DFT results

crystal, symmetry, method, result
ZrAu5, C2/m, r2SCAN, formation energy per atom -0.32 eV atom⁻¹
SrLaB12, Fm-3m, r2SCAN, optical reflectivity R at 450 nm 29 %; optical reflectivity R at 550 nm 27 %; optical reflectivity R at 633 nm 18 %; optical reflectivity R at 650 nm 16 %
Ti2PTe2, R-3m, r2SCAN+rVV10, titanium electric field gradient (Vzz) -1.49 ×10²¹ V/m²; Ti quadrupolar asymmetry parameter ηQ 0.00; magnitude of CQ(Ti) 8.89 MHz; highest-frequency Ti NQR line 1.91 MHz; phosphorus electric field gradient (Vzz) -0.32 ×10²¹ V/m²; P quadrupolar asymmetry parameter ηQ 0.00
MoNi2Rh, Pmmn, r2SCAN, L* 86; redness (a*) 1; b* coordinate in CIELAB colour space -1; chroma (C*ab) 1
Zr2IrPd, Amm2, r2SCAN, shortest Zr–Ir bond length 2.75 Å; shortest Zr–Pd bond length 2.78 Å
Ta2Pt9Cu, P4/mmm, r2SCAN, second-order elastic constant C11 361 GPa; second-order elastic constant C12 211 GPa; second-order elastic constant C13 215 GPa; second-order elastic constant C33 346 GPa; second-order elastic constant C44 130 GPa; second-order elastic constant C66 118 GPa
VAu2Zn, P4/mmm, r2SCAN, "relative change in magnetic moment per unit volumetric strain, (dM/M)/(dV/V) 0.96; incompressibility K 137 GPa"
La3NiAl3Sn2, P-62m, r2SCAN, tin electric field gradient (Vzz) -20.9 ×10²¹ V/m²; Sn quadrupolar asymmetry parameter ηQ 0.00
Bi2NiPdO6, P21/c, r2SCAN+U, second-order elastic constant C46 0.0 GPa
Mn2Zn, I4/mmm, r2SCAN, plasma energy 4.04 eV; root-mean-square Fermi velocity 3.76 ×10⁵ m/s; product of electrical resistivity ρ and carrier mean free path λ 12.4 ×10⁻¹⁶ Ω m²; minimum unscreened plasma frequency 2.55 eV; maximum plasma frequency 4.61 eV; ρλ product along the best axis 10.2 ×10⁻¹⁶ Ω m²
Pd4CuGaAs, P4/mmm, r2SCAN, "absorption cross section per particle volume (C_abs/V) for a small sphere immersed in water, 400 to 700 nm 19 μm²/μm³; absorption cross section per particle volume (C_abs/V) for a small sphere immersed in water, 700 to 1350 nm 5.5 μm²/μm³"
Rb2(OH)I, P21/m, r2SCAN with spin–orbit coupling, spin-orbit-induced spin splitting in the valence band 0.00 meV; valence-band spin-splitting constant 0.00 eV Å; spin splitting ΔCB 0.00 meV; spin-splitting strength α in the conduction band 0.00 eV Å